Computed values

1. first intermediate in the aqueous cleavage of the Si-Si bond of SiH3-SiH3 (a cluster model of silicon) by HO2⁻ (keeping its O-O bond), 3 further explicit waters, etchant at 1 mol/L, associative path; at this point: adduct: B3LYP-D4/C-PCM length of the Si–Si bond to the leaving group 2.351 Å, interatomic distance between Si and O in the new bond 1.964 Å, bond angle between the newly attached and departing groups 94 deg
2. a single Mg adatom at a close-packed step of Mo(110): r2SCAN+rVV10 (remark: this method missed its lab check on metal adatoms; the slab's magnetism may be an artefact) Ead at the lower side of the step edge (isolated-atom reference, negative = stable) -2.878 eV
3. amorphous InGaZnO4, Ga atom (bonded to 4 O; 2.30 Å from the defect) at an O vacancy holding two H (charge +2; as one H on metal and a hydroxyl; the missing O was bonded to 3 In; nearest metals In at 2.0 Å, In at 2.1 Å, In at 2.3 Å, Zn at 3.1 Å and In at 3.2 Å): r²SCAN (remark: such values missed their lab check; a learned potential made the glass) C_Q (e²qQ/h) of ⁷¹Ga 16.4 MHz, electric field gradient asymmetry parameter 0.87
4. WAl4 (space group Cm): rev-vdW-DF2 harmonic formation enthalpy at 298 K -0.147 eV atom⁻¹
5. gaseous AsH(iPr), name: hydrido(isopropyl)arsenic: binary-encounter-Bethe (BEB) theory on Hartree-Fock orbitals with an ωB97M-V threshold (remark: not checked against measurements) total electron-impact ionization cross section at 10 eV 0.292 Å², total electron-impact ionization cross section at 12 eV 0.931 Å², total electron-impact ionization cross section at 15 eV 2.30 Å², total electron-impact ionization cross section at 20 eV 5.13 Å², total electron-impact ionization cross section at 30 eV 9.11 Å², total electron-impact ionization cross section at 50 eV 12.1 Å²
6. breakup of the free negative ion OsO3⁻ into OsO2⁻ and O fragments: ωB97M-V//ωB97X-D3(BJ) (remark: not checked against measurements) D(0 K) 5.51 eV
7. α-cristobalite SiO2(101) surface with 4.9 single silanols/nm², etch step (*O)2SiF2 + HBr(g) → (*O)SiBrF2 + *OH (HBr breaking the Si-O back bond; once the site has reacted with 1 HF), 1.63 nm² supercell: r2SCAN+rVV10 (remark: charges from the smooth valence density) Bader charge on the reacting Si in the TS 3.21 e, Bader charge on the reacting O in the TS -1.55 e, Bader charge on the reacting Br in the TS -0.59 e, Bader charge on the reacting H in the TS 0.58 e
8. ruthenium metal (space group P63/mmc), free-standing 0.64 nm thick (0001) film, 3-layer slab: r²SCAN (remark: this method missed its lab check on elements' work functions) workfunction ϕ 4.96 eV
9. hydroxylated wurtzite ZnO(0001), with 5.6 bridging OH per nm², surface O atom (bonded to H and Zn, and to Mo of the adsorbate; 0.7 Å above the adsorbate-free surface's top heavy atom) beside the adsorbed product of the step O-H* + MoO2Cl2 → O-MoO2Cl* + HCl, coverage 0.92 per nm²: r2SCAN on r2SCAN+rVV10 geometries (remark: the slab has an unscreened polarization field; the product may have lower forms) Bader effective charge of oxygen in the ground state -1.22 e, q_Bader(O) with the core hole (hole charge included) -0.85 e
10. bare Pt(111) surface, full inhibitor layer of butanethiol (bound by BuSH → C4H9S* + ½ H2), surface cell area 1.67 nm², 5.4 molecules nm⁻²: r2SCAN+rVV10 vacuum level relative to the Fermi level, E_vac − EF 3.43 eV
11. zinc blende indium(III) arsenide (space group F-43m), Mg_In defect, net charge -1 e: r²SCAN off-centre shift of magnesium relative to the lattice site 0.01 Å
12. Si-H bond cleavage in Si(SiH3)F2-H (Si cluster model) by aqueous HF, associative pathway, 3 additional explicit waters, etchant concentration 1 mol/L: ωB97M-V/SMD//B3LYP-D4 (remark: this method missed its lab check; the change with temperature is unreliable) Gibbs free energy barrier at 80 °C (largest rise from the reactants or any preceding minimum) 60.1 kJ/mol, log10 of the reaction rate per bond in 1/s from the Eyring equation at 80 °C with 1 M etchant 4.0
13. a-La2O3/a-SiO2 interface with a nearby oxygen vacancy, 1.8 Å into the amorphous La2O3 from interface 1, total charge 0, reaction: the O vacancy + H2 → 2 H on its cations: HISS + transition-state theory with a kT/h prefactor (remark: one path at one site in one model; a lower spin state wasn't relaxed; not checked against measurements) log10 of the ZPE-corrected forward rate constant in s⁻¹ at 125 °C 10.4, log10 of the ZPE-corrected forward rate constant in s⁻¹ at 400 °C 11.7
14. Bi-doped, O-deficient anatase TiO2 (2 Bi_Ti + 1 V_O in 8 f.u.), lowest-energy config. found, stress = 0, SG P-1, ideal anatase axes, a ≤ b, single domain, const. strain, T = 0 K: GGA-PBEsol (remark: the same calculation in r2SCAN+rVV10 missed its lab check; the anatase cell is probably only metastable) average static permittivity ⟨εs⟩ 28.5, a-axis static dielectric constant 24.7, static permittivity in the b direction 32.1, zero-frequency relative permittivity for E ∥ c 28.7
15. gas-phase electron-impact dissociative ionization e + GeCl3(O2CH) → GeCl3⁺ + O2CH + 2e: r2SCAN-D4//ωB97X-D3(BJ) (remark: not checked against measurements) thermodynamic threshold (T = 0 K) 12.00 eV
16. H-terminated 4H-SiC(000-1), reaction Al(CH3)3(g) + H* → Al(CH3)2* + CH4(g) (exchange with a surface group; the two bonds swap partners) at a surface C atom, 0.98 nm² surface cell: transition-state theory on HSE06-D3(BJ)//r2SCAN+rVV10 with a ωB97M-V cluster correction (remark: not checked against measurements) log10(r/s⁻¹) per free site from the gas at 1 Torr and 1100 °C -4.2, log10(r/s⁻¹) per free site from the gas at 1 Torr and 1350 °C -3.5, log10(r/s⁻¹) per free site from the gas at 1 Torr and 1600 °C -3.0, log10 k for the surface reaction of the adsorbed reactant (k in s⁻¹, 1100 °C) 5.2, log10 k for the surface reaction of the adsorbed reactant (k in s⁻¹, 1350 °C) 6.0, log10 k for the surface reaction of the adsorbed reactant (k in s⁻¹, 1600 °C) 6.6
17. monoclinic zirconium oxide, V_Zr-Sn_Zr pair, in the lowest-energy configuration along its migration path: HSE (remark: a rival form or path lies close; not checked against measurements) relaxation volume in charge state -4 with the Fermi level at the valence band maximum 7.6 Å^3, relaxation volume of the defect with charge -4, electron chemical potential at the CBM 9.9 Å^3
18. molybdenum disilicide (space group I4/mmm), (211) face, outer planes as cut: Si/Mo/Si/Si at depths of 0.0/0.5/0.9/1.4 Å, axes: 3.2 × 3.2 × 7.9 Å: optB88-vdW//rev-vdW-DF2 (remark: not checked against measurements) electron work function 4.70 eV [expt.: MoSi2 (I4/mmm): work function = 4.73 eV]
19. amorphous In-Ga oxide (In:Ga = 1:1), O atom (neighbours Ga at 1.88 Å (which has 4 O), In at 2.03 Å (4 O), In at 2.19 Å (5 O); 2.25 Å from the defect) at an O vacancy (charge +1; the missing O was bonded to 3 In and 1 Ga; nearest metals In at 1.9 Å, In at 2.1 Å, Ga at 2.4 Å, In at 2.6 Å and In at 3.8 Å): LAK on r2SCAN geometries (remark: a learned potential made the glass; this form is never the stable one in HSE06) s-like net spin within the atom's PAW radius 0.006 electrons, l = 1 projected spin population in the atom's PAW augmentation sphere 0.051 electrons
20. second transition state in the aqueous oxidation of the Si-Ge bond of SiH(OH)2-GeH3 (a cluster model of SiGe) by H2O2, 3 further explicit waters, etchant at 1 mol/L, multistep oxidation; at this point: 2 H transfers: B3LYP-D4/C-PCM d(Si–Ge) for the bond to the leaving group 2.428 Å, magnitude of the unstable-mode frequency 543 1/cm
21. 8-cation-layer free-standing (100) slab of NaCl-type MgO (Fm-3m), 2×2 supercell, 1 NH3 adsorbed on each surface per 35 Å² cell: r2SCAN+rVV10 (remark: not checked against measurements) longitudinal surface stress along the 5.92 Å edge of the surface cell (negative if compressive) 3.05 N/m, in-plane surface stress normal to the 5.92 Å lattice vector (positive = tensile) 3.05 N/m, absolute in-plane shear surface stress parallel to the 5.92 Å cell edge 0.03 N/m
22. amorphous indium zinc oxide with an atomic In:Zn ratio of 1:1, O atom (neighbours Zn at 1.96 Å (which has 4 O), In at 2.12 Å (5 O), In at 2.13 Å (5 O), In at 2.23 Å (5 O); 3.53 Å from the defect) at an O vacancy (charge +2; the missing O was bonded to 4 In; nearest metals In at 1.8 Å, In at 2.3 Å, In at 2.7 Å, In at 2.7 Å and In at 3.4 Å), broadened by 1 eV, energy scale aligned to the experimental peak of ZnO: r2SCAN with a full core hole (remark: not checked against measurements; a learned potential made the glass; the structure isn't a minimum in HSE06; includes a lasting rearrangement of the glass) cross section at the 1st of 2 maxima in the O K-edge NEXAFS spectrum 1.12 Mb, oxygen K-edge photoabsorption cross section at peak 2 of 2 0.88 Mb
23. organosilicate glass (SiCOH) with CH2 as a quarter of its bridges (modelled as Si32C16O48H32), one H2O molecule, at one cell's lowest site, centred 2.19 Å from the nearest atom of the undisturbed glass, closest contact H to O 1.96 Å, at rest: r2SCAN+rVV10 (remark: the glass is a bond-switching model) highest harmonic frequency from the guest-only partial Hessian 3770 1/cm, 2nd highest harmonic vibrational wavenumber of the guest in the rigid glass 3670 1/cm, 3rd highest harmonic frequency of the guest (host atoms fixed) 1600 1/cm, ω_harm of the guest (4th highest mode, fixed host) 500 1/cm, ω_harm of the guest (5th highest mode, fixed host) 440 1/cm, ω_harm of the guest (6th highest mode, fixed host) 360 1/cm
24. gas-phase protolysis Pt(acac)2 + HCOOH → Pt(HCOO)(acac) + Hacac, Hacac: acetylacetone (enol), acac: acetylacetonate: PBE0-D3(BJ)//ωB97X-D3(BJ) (remark: the same calculation in ωB97M-V missed its lab check on activation energies; the saddle lies below the separated products; part of the path wasn't followed, so the barrier may be higher) 298 K activation enthalpy for the singlet channel measured from the separated-reactant asymptote 44.9 kJ/mol